r2SCAN run on Sc2O2S (C2/c) finished: CBM effective mass = 1.25 m0
Hartree-Fock run on Pt2NaSe3 (R-3m) (remark: doubtful: it relaxed to a cell whose proportions differ from the given one's by over 8%) finished: V/N = 25.3 Å^3/atom
PBEsol run on RuW4Ta (P-3m1) finished: electrical resistivity at 300 K = 38.6 μΩ cm
r2SCAN run on Hf3Rh6Zn2Ga (Immm), at 10 GPa (remark: without LO-TO splitting) finished: top zone-centre optical mode = 227 cm-1
PET-OMat-S (machine-learned potential) run on Nb2V2CN3 (Pmm2) (remark: without LO-TO splitting) finished: top zone-centre optical mode = 630 cm-1
EAM (force field) run on Al3Mo4Ti (I4/mmm) (remark: without LO-TO splitting) finished: top zone-centre optical mode = 283 cm-1
LDA run on monoclinic Nb6C5 (remark: doubtful: it includes the strain energy of another functional's geometry) finished: enthalpy of formation = -0.71 eV/atom
HSE06 run on AlInZr2C (P4/mmm) finished: calculated bandgap energy = 0.00 eV